First-principles data

When Cu<sub>3</sub>Li in Pm-3m is calculated with DFT (r2SCAN), the density of states within about 0.2 eV of the Fermi energy is 0.309 states/eV per atom, the average electron speed at the Fermi level is 8.013 10⁵ m/s, the isotropic shear modulus μ (Hill approximation) is 40.08 GPa, the polycrystalline Young's modulus (Hill) is 107.0 GPa, the elastic constant C<sub>11</sub> is 133.1 GPa and the elastic constant C<sub>12</sub> is 95.50 GPa.
When AlCu<sub>5</sub>Zn<sub>2</sub> in I4/mmm is calculated with vdW-DF2, the density of states within about 0.2 eV of the Fermi energy is 0.273 states/eV per atom.
When Pd7Al3 in C2/m is calculated with hybrid DFT (HSE06), the density of states within about 0.2 eV of the Fermi energy is 0.227 states/eV per atom.
We ran hybrid DFT (HSE06) on BaCuTe<sub>2</sub> in P4/nmm (+1% isotropic strain within the (001) plane) and found that its density of states within about 0.2 eV of the Fermi energy is 0.190 states/eV per atom.
When GeHfTi in P4/nmm (same cell size and shape as HfTiSi) is calculated with hybrid DFT (HSE06), the density of states within about 0.2 eV of the Fermi energy is 0.524 states/eV per atom.
We ran hybrid DFT (HSE06) on BaCa<sub>4</sub>Sr<sub>4</sub> in I4/mmm and found that its density of states within about 0.2 eV of the Fermi energy is 0.993 states/eV per atom.
When Au<sub>3</sub>SnSr in P4/nmm is calculated with DFT (r2SCAN), the density of states within about 0.2 eV of the Fermi energy is 0.413 states/eV per atom.
We ran DFT (PBEsol) on GaSiTa<sub>2</sub> in P6<sub>3</sub>/mmc and found that its density of states within about 0.2 eV of the Fermi energy is 0.530 states/eV per atom.
We ran DFT (PBEsol) on O<sub>4</sub>Sr<sub>2</sub>Ta in I4/mmm (+1.5% uniaxial deformation along [100]) and found that its density of states within about 0.2 eV of the Fermi energy is 0.345 states/eV per atom, its strain energy per atom is 2.498 meV/atom and its uniaxial normal stress (compression negative) is 3.878 GPa.
We ran DFT (LDA) on V2WRe2 in R-3m and found that its density of states within about 0.2 eV of the Fermi energy is 0.569 states/eV per atom.
When Hg<sub>3</sub>La<sub>2</sub>Pt<sub>3</sub> in Amm2 is calculated with optB88-vdW, the density of states within about 0.2 eV of the Fermi energy is 0.508 states/eV per atom.
We ran DFT (PBEsol) on Cu<sub>2</sub>GeV in I4/mmm and found that its density of states within about 0.2 eV of the Fermi energy is 0.846 states/eV per atom and its average electron speed at the Fermi level is 3.283 10⁵ m/s.